At the ωB97X-D3(BJ) level, the ligand-exchange pathway from ScBr3 + SiH2Cl2 to ScBr2Cl + SiH2BrCl in the gas phase shows a Sc-Cl distance (new bond in the first product) of 2.26 Å, a Sc-Cl Mayer bond order (new bond in the first product) of 1.11, a Hirshfeld charge on the Sc in the first product of 0.63 e, a Si-Br distance (new bond in the second product) of 2.20 Å, a Si-Br Mayer bond order (new bond in the second product) of 1.18 and a Hirshfeld charge on the Si in the second product of 0.33 e.

At the ωB97X-D3(BJ) level, the entrance-channel complex of the gas-phase ScCl3 + SiHCl3 → Sc(SiCl3)Cl2 + HCl silylation (singlet state) shows a Sc-Cl distance (bond that the reaction breaks) of 2.30 Å, a Sc-Cl Mayer bond order (bond that the reaction breaks) of 0.99, a H-Si distance (bond that the reaction breaks) of 1.46 Å, a H-Si Mayer bond order (bond that the reaction breaks) of 0.95, a Sc-Si distance (bond that the reaction forms) of 3.67 Å and a Sc-Si Mayer bond order (bond that the reaction forms) of 0.00.

At the ωB97X-D3(BJ) level, the product complex of the gas-phase ligand exchange ScCl3 + Al(N(CH3)2)3 → Sc(N(CH3)2)Cl2 + Al(N(CH3)2)2Cl (singlet state) shows a Sc-Cl distance (bond that the reaction breaks) of 4.55 Å, a Sc-Cl Mayer bond order (bond that the reaction breaks) of 0.00, a Al-N distance (bond that the reaction breaks) of 1.95 Å, a Al-N Mayer bond order (bond that the reaction breaks) of 0.61, a Sc-N distance (bond that the reaction forms) of 2.13 Å and a Sc-N Mayer bond order (bond that the reaction forms) of 0.60.

According to ωB97X-D3(BJ), gaseous ScCl2(OiPr)⁻ (doublet, anion of: dichloro(isopropoxo)scandium) has a Sc-Cl distance (center to ligand) of 2.417 Å, a Sc-O distance of 1.916 Å, a Cl-Sc-Cl angle of 122 degrees and a Cl-Sc-O angle of 119 degrees.

At the PBE0-D3(BJ) level, gaseous ScCl3(AsH3) shows a Sc-Cl distance (centre to ligand) of 2.289 Å, a Sc-As distance (centre to ligand) of 2.804 Å, an intrinsic atomic orbital charge on the central Sc of 1.18 e and a Bader charge on the central Sc of 1.96 e.

According to PBE0-D3(BJ), gaseous ScCl3(NCMe) (NCMe: acetonitrile) has a Sc-Cl distance (centre to ligand) of 2.294 Å, a Sc-N distance (centre to ligand) of 2.229 Å, an intrinsic atomic orbital charge on the central Sc of 1.23 e and a Bader charge on the central Sc of 2.02 e.

According to ωB97X-D3(BJ), the gas-phase conversion of ScBr3 to ScBr2Cl via protonolysis by HCl with release of HBr has a Sc-Cl distance (new bond in the first product) of 2.26 Å, a Sc-Cl Mayer bond order (new bond in the first product) of 1.11, a Hirshfeld charge on the Sc in the first product of 0.63 e, a H-Br distance (new bond in the second product) of 1.42 Å and a H-Br Mayer bond order (new bond in the second product) of 0.99.